Calculated properties

a collision-limit estimate on r2SCAN-D4//PBE0-D3(BJ) predicts that the gas-phase reaction PCl2(NMe2) → PCl2 + NMe2 (remark: not checked against measurements) has a log10(k∞,max/s⁻¹) at 200 °C of -10.8, a log10(k∞,max/s⁻¹) at 300 °C of -5.6 and a log10(k∞,max/s⁻¹) at 400 °C of -1.9. a collision-limit estimate on ωB97M-V//PBE0-D3(BJ) predicts that the gas-phase reaction TeH(hmds) → TeH + hmds (hmds: bis(trimethylsilyl)amido) (remark: not checked against measurements; spin-orbit coupling is treated only roughly) has a log10(k∞,max/s⁻¹) at 200 °C of -6.2, a log10(k∞,max/s⁻¹) at 300 °C of -1.9 and a log10(k∞,max/s⁻¹) at 400 °C of 1.1. a collision-limit estimate on ωB97M-V//PBE0-D3(BJ) predicts that the gas-phase reaction SiCl(OiPr)3 → Si(OiPr)3 + Cl (remark: not checked against measurements) has a log10(k∞,max/s⁻¹) at 200 °C of -39.4, a log10(k∞,max/s⁻¹) at 300 °C of -29.4 and a log10(k∞,max/s⁻¹) at 400 °C of -22.4. a collision-limit estimate on PBE0-D3(BJ) gives the gas-phase reaction ReCp(CO)3 → ReCp(CO)2 + CO (remark: not checked against measurements) a log10(k∞,max/s⁻¹) at 200 °C of -15.8, a log10(k∞,max/s⁻¹) at 300 °C of -10.0 and a log10(k∞,max/s⁻¹) at 400 °C of -5.8. a collision-limit estimate on ωB97M(2)//PBE0-D3(BJ) predicts that the gas-phase reaction GeMe3(NEt2) → GeMe2(NEt2) + Me (remark: not checked against measurements) has a log10(k∞,max/s⁻¹) at 200 °C of -17.6, a log10(k∞,max/s⁻¹) at 300 °C of -11.3 and a log10(k∞,max/s⁻¹) at 400 °C of -6.9. a collision-limit estimate on ωB97M(2)//PBE0-D3(BJ) predicts that the gas-phase reaction SiH3(CH2Ph) → SiH3 + CH2Ph (remark: not checked against measurements) has a log10(k∞,max/s⁻¹) at 200 °C of -17.0, a log10(k∞,max/s⁻¹) at 300 °C of -10.8 and a log10(k∞,max/s⁻¹) at 400 °C of -6.4. a collision-limit estimate on ωB97M-V//PBE0-D3(BJ) predicts that the gas-phase reaction Si(OMe)3(OtBu) → Si(OMe)2(OtBu) + OMe (remark: not checked against measurements) has a log10(k∞,max/s⁻¹) at 200 °C of -38.0, a log10(k∞,max/s⁻¹) at 300 °C of -27.9 and a log10(k∞,max/s⁻¹) at 400 °C of -20.8. a collision-limit estimate on PBE0-D3(BJ) gives the gas-phase reaction Ta(NtBu)(NEt2)3 → Ta(NtBu)(NEt2)2 + NEt2 (remark: not checked against measurements) a log10(k∞,max/s⁻¹) at 200 °C of -19.5, a log10(k∞,max/s⁻¹) at 300 °C of -12.4 and a log10(k∞,max/s⁻¹) at 400 °C of -7.5. a collision-limit estimate on PBE0-D3(BJ) predicts that the gas-phase reaction Mg(OMe)2 → Mg(OMe) + OMe (remark: not checked against measurements) has a log10(k∞,max/s⁻¹) at 200 °C of -21.8, a log10(k∞,max/s⁻¹) at 300 °C of -14.8 and a log10(k∞,max/s⁻¹) at 400 °C of -9.9. a collision-limit estimate on PBE0-D3(BJ) gives the gas-phase reaction AlH2Br → AlH2 + Br (remark: not checked against measurements) a log10(k∞,max/s⁻¹) at 200 °C of -30.2, a log10(k∞,max/s⁻¹) at 300 °C of -22.1 and a log10(k∞,max/s⁻¹) at 400 °C of -16.4. a collision-limit estimate on PBE0-D3(BJ) gives the gas-phase reaction GaCl2(NSi2H6) → GaCl2 + NSi2H6 (NSi2H6: disilylamido) (remark: not checked against measurements) a log10(k∞,max/s⁻¹) at 200 °C of -20.7, a log10(k∞,max/s⁻¹) at 300 °C of -13.7 and a log10(k∞,max/s⁻¹) at 400 °C of -8.7. a collision-limit estimate on CCSD(T)//PBE0-D3(BJ) gives the gas-phase reaction VHCl3 → VCl3 + H (remark: not checked against measurements; the program warned about an electronic state) a log10(k∞,max/s⁻¹) at 200 °C of -6.1, a log10(k∞,max/s⁻¹) at 300 °C of -2.3 and a log10(k∞,max/s⁻¹) at 400 °C of 0.5.